* V<sub>2</sub>RhIr in Amm2: DFT (r2SCAN) elastic constant C<sub>11</sub> 451 GPa, elastic constant C<sub>12</sub> 151 GPa, elastic constant C<sub>13</sub> 148 GPa, elastic constant C<sub>22</sub> 409 GPa, elastic constant C<sub>23</sub> 210 GPa, elastic constant C<sub>33</sub> 392 GPa
* WO3 in Pbcm: DFT (r2SCAN) elastic constant C<sub>44</sub> 73.4 GPa, elastic constant C<sub>55</sub> 66.2 GPa, elastic constant C<sub>66</sub> 56.4 GPa
* Sc<sub>3</sub>Rh<sub>4</sub>Bi in R-3m: DFT (r2SCAN) elastic constant C<sub>11</sub> 220 GPa, elastic constant C<sub>12</sub> 120 GPa, elastic constant C<sub>13</sub> 105 GPa, elastic constant C<sub>33</sub> 175 GPa, elastic constant C<sub>44</sub> 13.7 GPa, elastic constant C<sub>14</sub> -24.0 GPa
* CuPSe3 in P42/mnm: DFT (r2SCAN) elastic constant C<sub>11</sub> 30.1 GPa, elastic constant C<sub>12</sub> 14.7 GPa, elastic constant C<sub>13</sub> 23.1 GPa, elastic constant C<sub>33</sub> 69.6 GPa, elastic constant C<sub>44</sub> 11.5 GPa, elastic constant C<sub>66</sub> 17.9 GPa
* La<sub>3</sub>IrIn in P2<sub>1</sub>/m: DFT (r2SCAN) elastic constant C<sub>44</sub> 13.1 GPa, elastic constant C<sub>55</sub> 9.3 GPa, elastic constant C<sub>66</sub> 20.8 GPa, elastic constant C<sub>15</sub> 1.6 GPa, elastic constant C<sub>25</sub> -0.9 GPa, elastic constant C<sub>35</sub> -9.7 GPa
* HfVMo in Imma: DFT (r2SCAN) elastic constant C<sub>11</sub> 292 GPa, elastic constant C<sub>12</sub> 135 GPa, elastic constant C<sub>13</sub> 156 GPa, elastic constant C<sub>22</sub> 245 GPa, elastic constant C<sub>23</sub> 147 GPa, elastic constant C<sub>33</sub> 249 GPa
* AgSF in P-1: DFT (r2SCAN) elastic constant C<sub>45</sub> 4.1 GPa, elastic constant C<sub>46</sub> 1.5 GPa, elastic constant C<sub>56</sub> -1.9 GPa
* CaLa5Se6 in C2/m: r2SCAN+rVV10 elastic constant C<sub>44</sub> 59.1 GPa, elastic constant C<sub>55</sub> 59.3 GPa, elastic constant C<sub>66</sub> 39.6 GPa, elastic constant C<sub>15</sub> -28.0 GPa, elastic constant C<sub>25</sub> 28.0 GPa, elastic constant C<sub>35</sub> -0.3 GPa
* Mn2CrO4 in C2/c: r2SCAN+U elastic constant C<sub>46</sub> -0.1 GPa
* Hf<sub>2</sub>CuSi<sub>4</sub> in Cmcm: DFT (r2SCAN) elastic constant C<sub>44</sub> 120 GPa, elastic constant C<sub>55</sub> 128 GPa, elastic constant C<sub>66</sub> 119 GPa
* Ca<sub>2</sub>RuPdSn<sub>4</sub> in Amm2: DFT (r2SCAN) elastic constant C<sub>11</sub> 101 GPa, elastic constant C<sub>12</sub> 77.7 GPa, elastic constant C<sub>13</sub> 39.7 GPa, elastic constant C<sub>22</sub> 135 GPa, elastic constant C<sub>23</sub> 42.6 GPa, elastic constant C<sub>33</sub> 104 GPa
* Sr<sub>2</sub>CoFeO<sub>6</sub> in I4/mmm: r2SCAN+U elastic constant C<sub>11</sub> 269 GPa, elastic constant C<sub>12</sub> 77.7 GPa, elastic constant C<sub>13</sub> 83.4 GPa, elastic constant C<sub>33</sub> 255 GPa, elastic constant C<sub>44</sub> 91.8 GPa, elastic constant C<sub>66</sub> 80.2 GPa
* Cu<sub>2</sub>HgSiTe<sub>2</sub>Se<sub>2</sub> in Fmm2: r2SCAN+rVV10 elastic constant C<sub>44</sub> 31.7 GPa, elastic constant C<sub>55</sub> 29.9 GPa, elastic constant C<sub>66</sub> 15.6 GPa
* ScRuIn<sub>3</sub> in Pm-3m: DFT (r2SCAN) elastic constant C<sub>11</sub> 132 GPa, elastic constant C<sub>12</sub> 93.3 GPa, elastic constant C<sub>44</sub> 76.3 GPa
* Ti<sub>4</sub>SnON<sub>2</sub> in P-6m2: DFT (r2SCAN) elastic constant C<sub>11</sub> 334 GPa, elastic constant C<sub>12</sub> 123 GPa, elastic constant C<sub>13</sub> 116 GPa, elastic constant C<sub>33</sub> 343 GPa, elastic constant C<sub>44</sub> 98.6 GPa
* C<sub>12</sub>H<sub>10</sub>Cl<sub>2</sub>N<sub>4</sub>Zn in C2/c: r2SCAN+rVV10 elastic constant C<sub>46</sub> 1.0 GPa